DFT results

* Fe2Ni3Pd2 in No. 12: r²SCAN average volume of iron atoms by Bader partitioning 10.7 Å^3, average volume of nickel atoms by Bader partitioning 11.4 Å^3, average volume of palladium atoms by Bader partitioning 15.5 Å^3
* La4Pd12Cu in No. 229: r²SCAN average volume of lanthanum atoms by Bader partitioning 19.0 Å^3, average volume of palladium atoms by Bader partitioning 18.8 Å^3, average volume of copper atoms by Bader partitioning 12.6 Å^3
* CmO(OH) in No. 11: r²SCAN mean atomic basin volume of curium from Bader analysis 17.5 Å^3, average volume of oxygen atoms by Bader partitioning 14.5 Å^3, average volume of hydrogen atoms by Bader partitioning 2.8 Å^3
* Cu2Au4GaSb in No. 166: r²SCAN average volume of copper atoms by Bader partitioning 12.0 Å^3, average volume of gold atoms by Bader partitioning 20.2 Å^3, average volume of gallium atoms by Bader partitioning 11.8 Å^3, average volume of antimony atoms by Bader partitioning 21.3 Å^3
* Ba3PdTe2O9 in No. 164: r²SCAN average volume of barium atoms by Bader partitioning 22.6 Å^3, average volume of palladium atoms by Bader partitioning 14.1 Å^3, average volume of tellurium atoms by Bader partitioning 10.6 Å^3, average volume of oxygen atoms by Bader partitioning 13.2 Å^3
* CeGaTe2 in P21/m: r2SCAN+rVV10 average volume of cerium atoms by Bader partitioning 21.8 Å^3, average volume of gallium atoms by Bader partitioning 19.8 Å^3, average volume of tellurium atoms by Bader partitioning 36.6 Å^3
* barium telluride (BaTe) in No. 194: r2SCAN+rVV10 average volume of barium atoms by Bader partitioning 31.0 Å^3, average volume of tellurium atoms by Bader partitioning 54.8 Å^3
* Rb3Bi2NpSe6 in No. 12: r2SCAN+rVV10 average volume of rubidium atoms by Bader partitioning 28.5 Å^3, average volume of bismuth atoms by Bader partitioning 24.2 Å^3, average volume of neptunium atoms by Bader partitioning 22.7 Å^3, average volume of selenium atoms by Bader partitioning 37.4 Å^3